Formula	Symmetry	Case	Theory	Remark	Base-10 logarithm of the permeability in atoms per meter per second at 100 °C	Base-10 logarithm of the permeability in atoms per meter per second at 400 °C
cubic Fe	Im-3m, no. 229	N$_{\mathrm{i}}$ migration, ferromagnetic host exposed to N$_{2}$ at 1 bar, treated as a dilute solid solution with no compound phases	r²SCAN + harmonic transition-state theory on rescaled RPBE geometries and vibrations	the same calculation in RPBE missed its lab check on diffusivities; this functional tends to overestimate metals' moments; beyond the dilute limit, so only a formal value	9.3	13.2